First-principles data

Crystal, Space group, System, Functional, Result
VMo₂Si₃C₆, #156, "uniaxial strain ∥ [11̄00]: +3%, transverse dimensions constant", r²SCAN, "D(E) averaged from about 0.4 eV below to about 0.4 eV above EF 0.308 states/eV per atom; E_strain 11.69 meV atom⁻¹; σ (uniaxial, tension positive) 10.86 GPa"
Cs₄CrSiBr₁₂, #166, -, r2SCAN+rVV10, D(E) averaged from about 0.4 eV below to about 0.4 eV above EF 0.934 states/eV per atom; DOS spin polarization near EF 22.61 %; largest atomic spin magnetic moment 2.591 μB
ScBi, #166, same cell size and shape as AmBi, GGA-PBEsol, D(E) averaged from about 0.4 eV below to about 0.4 eV above EF 0.283 states/eV per atom
Al5S6, C2/m, on the lattice of Sc5S6, OFR2, D(E) averaged from about 0.4 eV below to about 0.4 eV above EF 0.232 states/eV per atom
NbPd₆Cu, #65, P4/mmm atomic arrangement, HSE, D(E) averaged from about 0.4 eV below to about 0.4 eV above EF 0.509 states/eV per atom
FePtF₆, #163, -, r2SCAN+rVV10, D(E) averaged from about 0.4 eV below to about 0.4 eV above EF 0.304 states/eV per atom; DOS spin polarization near EF -99.87 %; largest atomic spin magnetic moment 3.991 μB
Fe₅Si₇, #107, -2% (001) biaxial strain, r²SCAN, D(E) averaged from about 0.4 eV below to about 0.4 eV above EF 0.486 states/eV per atom; DOS spin polarization near EF -60.38 %; largest atomic spin magnetic moment 1.430 μB
TaAg₆Al₅, #65, -, SCAN+rVV10, D(E) averaged from about 0.4 eV below to about 0.4 eV above EF 0.361 states/eV per atom
Ta2MoAl7Co, Cm, -, HSE, D(E) averaged from about 0.4 eV below to about 0.4 eV above EF 0.286 states/eV per atom
Hg3Sn3Se4Te2, C2/m, on the lattice of Pb3Sn3Se4Te2, r²SCAN, D(E) averaged from about 0.4 eV below to about 0.4 eV above EF 0.288 states/eV per atom
Ti₂Nb₄Mo₈AlAg, #12, uniaxially strained by +0.8% along [100], GGA-PBEsol, "D(E) averaged from about 0.4 eV below to about 0.4 eV above EF 0.975 states/eV per atom; E_strain 0.668 meV atom⁻¹; σ (uniaxial, tension positive) 1.773 GPa"
TaCu₆Al₅, #65, +1.6% (001) biaxial strain, vdW-DF-cx, D(E) averaged from about 0.4 eV below to about 0.4 eV above EF 0.400 states/eV per atom